Computed values

| compound | system | functional | effective coordination of Nb atoms | mean interatomic distance from Nb to its bonded neighbors [Å] | effective coordination of Zr atoms | mean interatomic distance from Zr to its bonded neighbors [Å] | effective coordination of O atoms | mean interatomic distance from O to its bonded neighbors [Å] |
|---|---|---|---|---|---|---|---|---|
| monoclinic (P21/c) ZrO2 with Nb on 6.25% of the cation sites and N on 3.12% of the anion sites | stress-free, one quasi-random Zr30Nb2O62N2 cell | r²SCAN+rVV10 | 6.2 | 2.056 | 6.7 | 2.142 | 3.4 | 2.138 |